First-principles data

Within HSE06, Ge on Al's site next to interstitial H in wurtzite AlN (P63mc) (in its lowest form at each charge) (remark: the pair may not be bound; not checked against measurements) is found to have a relaxation volume in charge state +2 with the Fermi level at the valence band maximum of 6.5 Å3, a ΔV_rel (q = +2, EF = EC) of 20.5 Å3, a change in formation energy per unit tensile biaxial strain in the (001) plane for charge state +2 with the Fermi level at the valence band maximum of 101 meV/% and a strain derivative of the defect formation energy under uniaxial tension along [100], charge state +2, Fermi level at the VBM of 36 meV/%.

A pair made of oxygen-site nitrogen and gallium-site titanium in monoclinic gallium oxide (minimum-energy configuration at every charge state) was studied in HSE06 (remark: not checked against measurements), where its relaxation volume in charge state 0 equals 2.4 Å3, its dE_f/dε for biaxial strain in the (001) plane, tension positive, q = 0 equals -49 meV/% and its slope of defect formation energy vs. axial tensile strain, uniaxial stress in the [100] direction, q = 0 equals -17 meV/%.

Within r2SCAN, oxygen displaced off-center from the osmium lattice site in osmium monosilicide (Pm-3m) is found to have a relaxation volume V_rel calculated with a supercell of 216 lattice sites of -0.5 Å3, a shortest defect–Si distance of 1.77 Å, an off-centre displacement of the O defect atom from its site of 1.14 Å and a QTAIM charge of the O defect atom of -1.58 e.

Within DD-r2SCAN, a pair made of a substitutional aluminum impurity and interstitial hydrogen in carbon (Fd-3m) (minimum-energy configuration at every charge state) (remark: the pair may not be bound) is found to have a relaxation volume in charge state -2 with the Fermi level at the valence band maximum of 15.7 Å3, a ΔV_rel (q = -2, EF = EC) of 14.0 Å3, a biaxial strain coefficient of the defect formation energy ((001) plane, tensile positive), lowest value over all orientations, charge state -2, Fermi energy at the valence-band edge of -890 meV/%, a biaxial strain coefficient of the defect formation energy ((001) plane, tensile positive), highest value over all orientations, charge state -2, Fermi energy at the valence-band edge of -689 meV/%, a dE_f/dε for uniaxial stress ∥ [110] (ε > 0 in tension, q = -2, EF = E_VBM, min. over orientations) of -584 meV/% and a max ∂E_form/∂ε for [110] uniaxial stress, tension positive, maximum taken over orientations, charge state q = -2, εF = VBM of -286 meV/%.